Simulation summary

PBEsol gives N diffusion along the coincidence interface of Ru(0001) with bcc Ta(110) (heterointerface cell of 6:5 surface cells at 19.5°, Ta lattice strained to fit by 0.2% and -1.8%) (remark: the same calculation in r2SCAN missed its lab check; an idealized interface; the defect probably lies lower away from the interface; a lower state lies just beyond the searched zone) a relative energy of interstitial N, referenced to the most stable N state there of 0.00 eV.